Task: estimate the DD-PBE0 on HSE06 geometries result for the Hf_Al–Si_Al center in wurtzite AlN (charge +1, spin 1/2, about C1 symmetry, nucleus: Al with 4 N at 1.86 to 1.94 Å, 2.94 Å from the atom with the most spin) (remark: sensitive to the k-mesh).
Answer: ²⁷Al quadrupolar coupling constant 6.05 MHz and N↑ − N↓ in the atom's Voronoi cell 0.058 electrons